DFT results

Task: estimate the r²SCAN result for P4Pd7Tb3 (C2/m).
Answer: reflectance (450 nm) 43 %, reflectance (550 nm) 42 %, reflectance (633 nm) 44 % and reflectance (650 nm) 44 %